Simulation summary

At the transition-state theory on HSE06-D3(BJ)//r²SCAN+rVV10 level, the reaction O-H* + Si2Cl6 → O-SiCl3* + SiHCl3 (first ligand exchange; SiCl3 = trichlorosilyl) on OH-covered a-SiO2 with 4.1 OH sites per nm² (simulation cell of area 1.45 nm²) (remark: r2SCAN+rVV10 missed its lab check on barriers; a lower path may exist; one patch of a glass that a learned potential made) shows a base-10 log of the elementary-step rate constant, in s⁻¹, from the adsorbed initial state at 300 °C of -2.4 and a base-10 log of the elementary-step rate constant, in s⁻¹, from the adsorbed initial state at 400 °C of -0.3.
According to transition-state theory on HSE06-D3(BJ)//r²SCAN+rVV10 with a ωB97M-V cluster correction, the etch step (*Si)GeF3 + HF(g) + H2O(g) → *SiH + GeF4(g) + H2O(g) (HF breaking the last Ge-Si back bond, with H2O as the proton's relay; once the site has reacted with 2 HF) on H/Si0.5Ge0.5(100)-(2×1) at a coverage of one H on each dimer atom (initial d(Ge-F) = 1.73, 1.75, 1.75 Å and d(Ge-Si) = 2.39 Å at the reacting Ge, 2.39 Å bond broken, cell area 1.22 nm²) (remark: r2SCAN+rVV10 missed its lab check on barriers; a lower path may exist; one random arrangement of the alloy) has a log base 10 of the per-second reaction rate constant of the adsorbed species at 25 °C of -32.9, a log base 10 of the per-second reaction rate constant of the adsorbed species at 250 °C of -14.2 and a log base 10 of the per-second reaction rate constant of the adsorbed species at 600 °C of -4.3.
According to transition-state theory on HSE06-D3(BJ)//r²SCAN+rVV10, the reaction O-AlMe2* + N2O → O-AlMe(OMe)* + N2 (oxidant's insertion; following O-H* + AlMe3 → O-AlMe2* + CH4; the grafted Al is bonded to one O and one OH of the surface) on hydroxyl-covered α-Al2O3(0001) surface bearing 15.3 bridging OH groups nm⁻² (surface supercell of 1.37 nm²) (remark: not checked against measurements) has a log10[k(300 °C)/s⁻¹], starting from the adsorbed state of -4.2 and a log10[k(400 °C)/s⁻¹], starting from the adsorbed state of -1.8.
At the transition-state theory on rev-vdW-DF2//r²SCAN+rVV10 level, the reaction SnCl3* → SnCl2* + Cl* (decomposition of an adsorbed fragment; the group's Cl moves to a surface Si atom that is three or more bonds from its site, and its Sn atom bonds to a surface Si atom that is three or more bonds from its site) at neighbouring atoms of two dimers in one row (Si-SnCl3 and Si-Cl) on otherwise clean Si(001)(2×1) (simulation cell of area 2.36 nm²) (remark: r2SCAN+rVV10 missed its lab check on barriers; a state with two lone dangling bonds may have a lower, spin-polarized form; the surface rearranged as it relaxed) shows a log₁₀ k at 400 °C (barrier crossing, k in s⁻¹) of 9.9, a log₁₀ k at 600 °C (barrier crossing, k in s⁻¹) of 10.5, a log₁₀ k at 800 °C (barrier crossing, k in s⁻¹) of 10.8 and a log₁₀ k at 1000 °C (barrier crossing, k in s⁻¹) of 11.1.
At the transition-state theory on HSE06-D3(BJ)//r²SCAN+rVV10 with a ωB97M-V cluster correction level, the reaction N-Ti(NH2)(NMe2)2* + NH3 → N-Ti(NH2)2(NMe2)* + HNMe2 (co-reactant's ligand exchange; following N-H* + Ti(NMe2)4 → N-Ti(NMe2)3* + HNMe2 and then N-Ti(NMe2)3* + NH3 → N-Ti(NH2)(NMe2)2* + HNMe2; the grafted Ti is bonded to one NH of the surface) on (0001) face of β-Si3N4 bearing 6.0 NH2 and 6.0 NH per 100 Å² (simulation cell of area 1.50 nm²) (remark: r2SCAN+rVV10 missed its lab check on barriers) shows a base-10 log of the elementary-step rate constant, in s⁻¹, from the adsorbed initial state at 300 °C of 3.7 and a base-10 log of the elementary-step rate constant, in s⁻¹, from the adsorbed initial state at 400 °C of 4.9.
According to transition-state theory on rev-vdW-DF2//r²SCAN+rVV10, the reaction CH2CH(CH3)2* → H* + CH2C(CH3)2(g) (β-hydride elimination; the group's β H atom goes to the Ge atom that bore the alkyl) at the two atoms of one dimer (Ge-CH2CH(CH3)2 and Ge-H) on otherwise H-covered Ge(001)-2×1 (2.56 nm² cell) (remark: not checked against measurements) has a log10 k (k in s⁻¹) at 300 °C of -8.4, a log10 k (k in s⁻¹) at 400 °C of -5.1 and a log10 k (k in s⁻¹) at 500 °C of -2.6.
According to transition-state theory on HSE06-D3(BJ)//r²SCAN+rVV10, the reaction O-GaEt2* + H2O → O-GaEt(OH)* + C2H6 (co-reactant's ligand exchange; following O-H* + GaEt3 → O-GaEt2* + C2H6; the grafted Ga is bonded to one O and one OH of the surface) on hydroxylated rutile-SnO2(110) carrying 4.7 terminal OH nm⁻² and 4.7 bridging OH nm⁻² (surface supercell of 1.29 nm²) (remark: r2SCAN+rVV10 missed its lab check on barriers; sensitive to the slab's thickness) has a log10[k(300 °C)/s⁻¹], starting from the adsorbed state of 2.0 and a log10[k(400 °C)/s⁻¹], starting from the adsorbed state of 3.5.
At the transition-state theory on r²SCAN+rVV10 level, the reaction O-H* + W(NtBu)2(NMe2)2 → O-W(NtBu)2(NMe2)* + HNMe2 (first ligand exchange) on hydroxylated monoclinic HfO2(-111) surface with terminal and bridging OH densities of 2.3 and 2.3 nm⁻², respectively (surface supercell of 1.31 nm²) (remark: this method missed its lab check on barriers; a lower path may exist; the products lie above the transition state) shows a log10[k(100 °C)/s⁻¹], starting from the adsorbed state of 11.3, a log10[k(200 °C)/s⁻¹], starting from the adsorbed state of 11.6, a log10[k(300 °C)/s⁻¹], starting from the adsorbed state of 11.8 and a log10[k(400 °C)/s⁻¹], starting from the adsorbed state of 11.9.
At the transition-state theory on r²SCAN+rVV10 level, the etch step *RhBr2 + *Br → RhBr3(g) (the Rh is an adatom, and takes Br from the terrace) on Rh(111) with a terrace Br coverage of 4.0 nm⁻² (cell area 0.99 nm²) (remark: not checked against measurements; a higher saddle may lie on the way; r2SCAN+rVV10's magnetism here may be an artefact; the products lie above the transition state; the saddle may be that of another motion) shows a log10 k for crossing the barrier at 25 °C (k in s⁻¹) of 7.8, a log10 k for crossing the barrier at 250 °C (k in s⁻¹) of 9.6 and a log10 k for crossing the barrier at 600 °C (k in s⁻¹) of 10.5.
At the transition-state theory on RPBE//r²SCAN+rVV10 level, the reaction WCl5 → WCl4* + Cl* (dissociative adsorption) on uncovered TiN(100) surface (surface supercell of 1.16 nm²) (remark: r2SCAN+rVV10 missed its lab check on barriers; its electronic state is in doubt) shows a log10[k(100 °C)/s⁻¹], starting from the adsorbed state of 0.1, a log10[k(200 °C)/s⁻¹], starting from the adsorbed state of 2.8, a log10[k(300 °C)/s⁻¹], starting from the adsorbed state of 4.5 and a log10[k(400 °C)/s⁻¹], starting from the adsorbed state of 5.8.
At the transition-state theory on r²SCAN+rVV10 level, the reaction OH* + EtSH → SEt* + H2O (surface group's replacement) on OH-covered a-InGaZnO4 with 6.9 OH sites per nm² (simulation cell of area 1.16 nm²) (remark: not checked against measurements; one patch of a glass that a learned potential made) shows a base-10 log of the elementary-step rate constant, in s⁻¹, from the adsorbed initial state at 100 °C of 10.3, a base-10 log of the elementary-step rate constant, in s⁻¹, from the adsorbed initial state at 200 °C of 10.7, a base-10 log of the elementary-step rate constant, in s⁻¹, from the adsorbed initial state at 300 °C of 11.0 and a base-10 log of the elementary-step rate constant, in s⁻¹, from the adsorbed initial state at 400 °C of 11.2.